According to scattering in proportion to the density of states in r2SCAN with spin-orbit coupling, NiHfS$_{2}$ [P3m1] (temperature: 600) has a Seebeck coefficient without doping at 600 K, with scattering in proportion to the density of states of 132 μV/K.

At the Boltzmann transport with scattering in proportion to the density of states (r2SCAN's bands fitted to HSE06's, with spin-orbit coupling) level, lead monotelluride [P6$_{3}$/mmc] (temperature: 600, bands: hse06) shows a Seebeck coefficient without doping at 600 K, with scattering in proportion to the density of states of -10 μV/K.

At the scattering in proportion to the density of states in r2SCAN with spin-orbit coupling level, BaSn$_{2}$As$_{2}$ [R$\bar{3}$m] (temperature: 600) shows a Seebeck coefficient without doping at 600 K, with scattering in proportion to the density of states of 9 μV/K.

At the scattering in proportion to the density of states in r2SCAN with spin-orbit coupling level, As$_{2}$Te$_{2}$S [R$\bar{3}$m] (temperature: 600) shows a Seebeck coefficient without doping at 600 K, with scattering in proportion to the density of states of -272 μV/K.

According to scattering in proportion to the density of states in r2SCAN, Cu2ZnSiTe4 [Pmm2] (temperature: 600) has a Seebeck coefficient without doping at 600 K, with scattering in proportion to the density of states of -40 μV/K.

At the scattering in proportion to the density of states in r2SCAN with spin-orbit coupling level, palladous bromide [C2/c] (temperature: 600) shows a Seebeck coefficient without doping at 600 K, with scattering in proportion to the density of states of -515 μV/K.

According to scattering in proportion to the density of states in r2SCAN with spin-orbit coupling, PtUO$_{4}$ [C2/m] (temperature: 600) has a Seebeck coefficient without doping at 600 K, with scattering in proportion to the density of states of 544 μV/K.